Calculated properties

According to r2SCAN with a full core hole, a hydroxyl's O at interstitial H (charge +1) in low-density a-InGaZnO₄ model with ρ = 5.24 g·cm⁻³ (remark: such values missed their lab check; a learned potential made the glass; some sites aren't minima in HSE06; some sites include a lasting rearrangement of the glass) has a centroid of the O K-edge absorption (over 528 to 548 eV, with 1 eV broadening, calibrated to ZnO's measured peak, mean over the 5 sites where it's bonded to 1 In and 1 Ga) of 539.49 eV, a centroid of the O K-edge absorption (over 528 to 548 eV, with 1 eV broadening, calibrated to ZnO's measured peak, mean over the 3 sites where it's bonded to 1 In, 1 Ga and 1 Zn) of 539.32 eV, a centroid of the O K-edge absorption (over 528 to 548 eV, with 1 eV broadening, calibrated to ZnO's measured peak, mean over the 3 sites where it's bonded to 3 Zn) of 539.27 eV, a shift of the onset of the O K-edge absorption (relative to the same atom without the defect, mean over 36 sites) of 1.97 eV and a shift of the onset of the O K-edge absorption (relative to the same atom without the defect, lowest of 36 sites) of 1.29 eV.

According to LAK with a full core hole on r2SCAN geometries, a random O atom in amorphous InGaZnO_x (In/Ga/Zn molar ratio 2/1/1) (non-defective) (remark: such values missed their lab check; a learned potential made the glass) has a centroid of the O K-edge absorption (over 528 to 548 eV, with 1 eV broadening, calibrated to ZnO's measured peak, mean over the 4 sites where it's bonded to 1 In, 2 Ga and 1 Zn) of 538.60 eV and a centroid of the O K-edge absorption (over 528 to 548 eV, with 1 eV broadening, calibrated to ZnO's measured peak, mean over the 5 sites where it's bonded to 1 In, 1 Ga and 1 Zn) of 538.42 eV.

At the r2SCAN with half a core hole level, a random O atom in amorphous InGaZnO_x (In/Ga/Zn molar ratio 1/2/1) (non-defective) (remark: such values missed their lab check; a learned potential made the glass) shows a centroid of the O K-edge absorption (over 528 to 548 eV, with 1 eV broadening, calibrated to ZnO's measured peak, mean over the 7 sites where it's bonded to 2 In and 1 Ga) of 538.84 eV, a centroid of the O K-edge absorption (over 528 to 548 eV, with 1 eV broadening, calibrated to ZnO's measured peak, mean over the 6 sites where it's bonded to 2 In, 1 Ga and 1 Zn) of 538.89 eV, a centroid of the O K-edge absorption (over 528 to 548 eV, with 1 eV broadening, calibrated to ZnO's measured peak, mean over the 14 sites where it's bonded to 1 In and 2 Ga) of 539.01 eV, a centroid of the O K-edge absorption (over 528 to 548 eV, with 1 eV broadening, calibrated to ZnO's measured peak, mean over the 4 sites where it's bonded to 1 In, 2 Ga and 1 Zn) of 539.18 eV, a centroid of the O K-edge absorption (over 528 to 548 eV, with 1 eV broadening, calibrated to ZnO's measured peak, mean over the 8 sites where it's bonded to 1 In, 1 Ga and 1 Zn) of 538.76 eV and a centroid of the O K-edge absorption (over 528 to 548 eV, with 1 eV broadening, calibrated to ZnO's measured peak, mean over the 4 sites where it's bonded to 1 In, 1 Ga and 2 Zn) of 538.84 eV.